When the calcium aluminum oxide Ca₆Al₇O₁₆ [I-43d, no. 220] is calculated with HSE06, the calculated energy gap is 0.00 eV. We ran r2SCAN on SrMg2Sb2 [P-3m1] and found that its calculated energy gap is 1.36 eV. We ran DD-RSH-CAM with spin-orbit coupling on BaAu2SiSe4 [I222] and found that its calculated energy gap is 1.64 eV. We ran r2SCAN on Zr₄BN₂ [R-3m, no. 166] and found that its calculated energy gap is 0.00 eV. When the strontium molybdenum nitride Sr₃MoN₄ [C2/c, no. 15] is calculated with DD-r²SCANH with spin-orbit coupling, the calculated energy gap is 3.61 eV. When Nb2Co21B6 [Fm-3m] is calculated with revTPSS, the calculated energy gap is 0.00 eV. When the zirconium telluride Zr₃Te₂ [I4/mmm, no. 139] is calculated with r²SCAN+D4, the calculated energy gap is 0.00 eV. We ran DD-RSH-CAM with spin-orbit coupling on the strontium tungsten nitride SrWN₃ [P1, no. 1] and found that its calculated energy gap is 2.19 eV. We ran DD-RSH-CAM with spin-orbit coupling on LaBO₃ [Pnma, no. 62] and found that its calculated energy gap is 8.38 eV. We ran HSE06 on the sodium gadolinium selenide NaGd₂Se₃ [C2/m, no. 12] and found that its calculated energy gap is 0.00 eV. When the sodium aluminum oxide Na₅AlO₄ [Pbca, no. 61] is calculated with r²SCAN0, the calculated energy gap is 5.39 eV. When the lithium calcium arsenide LiCaAs [Pnma, no. 62] is calculated with HSE06, the calculated energy gap is 1.82 eV.